Compound; Space group; System; measured; Functional; Remark; Result
Ni9AuSn2; P4/mmm; -; -; DFT (PBEsol); -; "mass per unit volume 10.82 g/cm³; average nearest-neighbor distance 2.583 Å; lattice parameter a 3.667 Å; cell length c 10.99 Å; average distance from the Ni site to its 12 nearest neighbors 2.592 Å"
Mn7CuO8; P4/mmm; -; -; r2SCAN meta-GGA; not the ground state; "mass per unit volume 5.569 g/cm³; average nearest-neighbor distance 2.156 Å; lattice parameter a 4.319 Å; cell length c 9.210 Å; average distance from the Mn site to its 6 nearest neighbors 2.202 Å"
ordered YSc₀.₅In₀.₅N₂; Fmmm, no. 69; -; -; HSE06 hybrid DFT; -; "mass per unit volume 6.174 g/cm³; average nearest-neighbor distance 2.325 Å; lattice parameter a 6.708 Å; unit-cell edge length b 9.519 Å; cell length c 13.26 Å"
Cs4In4Po3Te; Cm; -; -; r2SCAN meta-GGA; -; "mass per unit volume 5.380 g/cm³; average nearest-neighbor distance 3.299 Å; lattice parameter a 9.448 Å; unit-cell edge length b 11.30 Å; cell length c 10.37 Å; cell angle beta (conventional cell) 103.2 °"
B2 ruthenium aluminide; Pm3̄m, no. 221; ε_biax = -1.6% in the (110) plane; unstrained RuAl (CsCl type (B2), Pm-3m): density 7.87 g/cm³ (theoretical density); r2SCAN meta-GGA; -; "mass per unit volume 8.187 g/cm³; average nearest-neighbor distance 2.541 Å; min. Ru–1NN distance 2.541 Å; first-shell Ru bond distance (max.) 2.589 Å; strain perpendicular to the (110) plane 1.139 %"
In₄Al₂N₅As; P3m1, no. 156; -; -; r2SCAN+rVV10; -; "mass per unit volume 5.888 g/cm³; average nearest-neighbor distance 2.065 Å; lattice parameter a 3.309 Å; cell length c 19.58 Å; average distance from the Al site to its 4 nearest neighbors 1.957 Å"
InAl₂As₃; Cm, no. 8; atomic ordering with Imm2 symmetry; -; HSE06 hybrid DFT; -; "mass per unit volume 4.443 g/cm³; average nearest-neighbor distance 2.480 Å"
MgAuBi; P6₃/mmc, no. 194; -; -; r2SCAN meta-GGA; -; "mass per unit volume 10.40 g/cm³; average nearest-neighbor distance 2.980 Å; lattice parameter a 5.069 Å; cell length c 6.174 Å; average distance from the Mg site to its 12 nearest neighbors 3.272 Å"
ScAgTiSe₄; Imma, no. 74; -; -; r2SCAN meta-GGA; -; "mass per unit volume 5.142 g/cm³; average nearest-neighbor distance 2.591 Å; lattice parameter a 7.640 Å; unit-cell edge length b 7.908 Å; cell length c 11.04 Å; average distance from the Ti site to its 6 nearest neighbors 2.587 Å"
FeSiO3; Pmma; -; FeSiO3 (ferrosilite (orthorhombic), Pbca): density 3.9 g/cm³; r2SCAN+rVV10; -; "mass per unit volume 3.609 g/cm³; average nearest-neighbor distance 1.701 Å; lattice parameter a 9.932 Å; unit-cell edge length b 2.883 Å; cell length c 4.240 Å; average distance from the Fe site to its 4 nearest neighbors 1.973 Å"
MoZrSeTe₃; P3m1, no. 156; -; -; rVV10; -; "mass per unit volume 6.490 g/cm³; average nearest-neighbor distance 2.785 Å; lattice parameter a 3.725 Å; cell length c 27.63 Å; average distance from the Zr site to its 6 nearest neighbors 2.821 Å"
Zr₅W₄; I4/mmm, no. 139; -; -; r2SCAN meta-GGA; -; "mass per unit volume 11.27 g/cm³; average nearest-neighbor distance 2.792 Å; lattice parameter a 10.31 Å; cell length c 3.303 Å; first-shell ⟨d⟩ at the Zr site 3.147 Å"
YVSe₄; I4₁/a, no. 88; -; -; HSE06 hybrid DFT; -; "mass per unit volume 5.072 g/cm³; average nearest-neighbor distance 2.385 Å; lattice parameter a 6.376 Å; cell length c 14.68 Å; first-shell ⟨d⟩ at the Se site 2.274 Å"
silicon phosphide; Pnnm, no. 58; pressure: 8 GPa; SiP (Cmc21) at ambient pressure: density 2.4 g/cm³ (powder); r2SCAN meta-GGA; -; "mass per unit volume 3.030 g/cm³; average nearest-neighbor distance 2.270 Å; average distance from the P site to its 3 nearest neighbors 2.283 Å"
Ca₂ZnS₃; P3̄m1, no. 164; -; -; DFT (PBEsol); -; "mass per unit volume 3.350 g/cm³; average nearest-neighbor distance 2.683 Å; lattice parameter a 3.848 Å; cell length c 9.343 Å; average distance from the Zn site to its 6 nearest neighbors 2.589 Å"
PdAuSn; F-43m; -; -; r2SCAN meta-GGA; -; "mass per unit volume 11.17 g/cm³; average nearest-neighbor distance 2.731 Å; lattice parameter a 6.308 Å; average distance from the Pd site to its 4 nearest neighbors 2.731 Å"
CdHfO3; R-3; -; -; r2SCAN meta-GGA; -; "mass per unit volume 8.577 g/cm³; average nearest-neighbor distance 2.078 Å; lattice parameter a 5.509 Å; cell length c 14.98 Å; average distance from the Cd site to its 6 nearest neighbors 2.354 Å"
ordered Cs₂HgAs₀.₅Sb₀.₅; Amm2, no. 38; -; -; r2SCAN meta-GGA; -; "mass per unit volume 5.082 g/cm³; average nearest-neighbor distance 3.216 Å; lattice parameter a 7.752 Å; unit-cell edge length b 11.46 Å; cell length c 8.313 Å; average distance from the Hg site to its 2 nearest neighbors 2.792 Å"
LiGe₆; Cmcm, no. 63; -; -; r2SCAN meta-GGA; -; "mass per unit volume 4.807 g/cm³; average nearest-neighbor distance 2.551 Å; lattice parameter a 4.017 Å; unit-cell edge length b 11.84 Å; cell length c 12.86 Å; average distance from the Li site to its 14 nearest neighbors 3.431 Å"
CuAl₆Sb₂; P6̄2m, no. 189; -; -; r2SCAN meta-GGA; -; "mass per unit volume 4.475 g/cm³; average nearest-neighbor distance 2.589 Å; lattice parameter a 7.134 Å; cell length c 3.949 Å; first-shell ⟨d⟩ at the Al site 2.945 Å"
Au3Ag4Pd2In3; P3m1; -; -; r2SCAN meta-GGA; -; "mass per unit volume 11.93 g/cm³; average nearest-neighbor distance 2.828 Å; lattice parameter a 3.053 Å; cell length c 27.23 Å; average distance from the Pd site to its 12 nearest neighbors 2.914 Å"
HfZr2CrN4; C2; -; -; DFT (PBEsol); -; "mass per unit volume 8.832 g/cm³; average nearest-neighbor distance 2.180 Å; lattice parameter a 6.303 Å; unit-cell edge length b 12.48 Å; cell length c 5.478 Å; cell angle beta (conventional cell) 125.1 °"
RuCo8; I4/mmm; -; -; r2SCAN meta-GGA; -; "mass per unit volume 9.330 g/cm³; average nearest-neighbor distance 2.460 Å; lattice parameter a 7.557 Å; cell length c 3.569 Å; average distance from the Ru site to its 12 nearest neighbors 2.556 Å"
AsSO; I4/mmm, no. 139; -; -; r2SCAN meta-GGA; -; "mass per unit volume 4.551 g/cm³; average nearest-neighbor distance 2.095 Å; lattice parameter a 3.597 Å; cell length c 13.87 Å; average distance from the As site to its 4 nearest neighbors 2.127 Å"
PdCo₄Ag; F4̄3m, no. 216; -; -; r2SCAN meta-GGA; -; "mass per unit volume 9.725 g/cm³; average nearest-neighbor distance 2.520 Å; lattice parameter a 6.749 Å; average distance from the Co site to its 6 nearest neighbors 2.386 Å"
C₅H₁₀F₆N₂O₄Se₂; P2₁/c, no. 14; -; -; rVV10; -; "mass per unit volume 2.173 g/cm³; average nearest-neighbor distance 1.299 Å; lattice parameter a 7.271 Å; unit-cell edge length b 14.94 Å; cell length c 12.71 Å; cell angle beta (conventional cell) 106.1 °"
HgWF₆; R3̄m, no. 166; -; -; r2SCAN meta-GGA; -; "mass per unit volume 5.265 g/cm³; average nearest-neighbor distance 2.040 Å; lattice parameter a 5.869 Å; cell length c 15.81 Å; average distance from the W site to its 6 nearest neighbors 1.856 Å"
MgZrCo2; Fm-3m; +1.5% biaxial strain in the (110) plane; -; r2SCAN meta-GGA; -; "mass per unit volume 6.625 g/cm³; average nearest-neighbor distance 2.646 Å; min. Co–1NN distance 2.646 Å; first-shell Co bond distance (max.) 2.691 Å; strain perpendicular to the (110) plane -1.039 %"
iron chromium sulfide; Fd3̄m, no. 227; under uniaxial strain of +0.5% in the [001] direction; unstrained FeCr2S4 (daubréelite, Fd-3m): density 3.81 g/cm³ (measured density, natural mineral); DFT (PBEsol); -; "mass per unit volume 4.184 g/cm³; average nearest-neighbor distance 2.261 Å; min. Cr–1NN distance 2.358 Å; first-shell Cr bond distance (max.) 2.362 Å; mean lateral strain ε_lat -0.154 %"
CdCr2VO6; R3; R3 order with 38% unlike pairs; -; r2SCAN meta-GGA; -; "mass per unit volume 5.796 g/cm³; average nearest-neighbor distance 1.952 Å; lattice parameter a 5.131 Å; cell length c 27.40 Å"
Sc₃Pd₂Sn₄; P6̄, no. 174; -; -; r2SCAN meta-GGA; -; "mass per unit volume 7.143 g/cm³; average nearest-neighbor distance 2.790 Å; lattice parameter a 7.307 Å; cell length c 4.135 Å; first-shell ⟨d⟩ at the Sn site 2.893 Å"
LiSb₃O₄Br₂; Amm2, no. 38; -; -; HSE06 hybrid DFT; -; "mass per unit volume 5.625 g/cm³; average nearest-neighbor distance 2.344 Å; lattice parameter a 5.326 Å; unit-cell edge length b 5.337 Å; cell length c 12.38 Å; first-shell ⟨d⟩ at the Br site 3.595 Å"